First-principles data

MgCd2ZnO4 in P3m1 by MACE-MPA-0 (machine-learned potential) → formation energy -1.61 eV/atom
VNbTa2Ge2 in P3m1 by PET-OMat-S (machine-learned potential) (remark: without LO-TO splitting) → highest zone-center phonon frequency 293 cm-1
niobium diarsenide in C2/m, shear strain of +1.5% between the [010] and [100] directions by LDA → mean distance to the nearest neighbour 2.579 Å, shortest distance from Nb to its first shell of neighbours 2.631 Å, longest distance from Nb to its first shell of neighbours 3.347 Å
Cr2NbCN2 in P3m1 by GGA-PBE → formation energy -0.42 eV/atom